Simulation summary

r2SCAN predicts that Cr at the Σ5 symmetric tilt grain boundary with [001] tilt axis and (210) GB plane in bcc Mo (one solute per 0.89 nm² of GB, occupying the Mo site that is most compressed) (remark: this method missed its lab check) has a segregation energy ΔE_seg from a bulk Mo substitutional site (negative if bound) of -0.33 eV.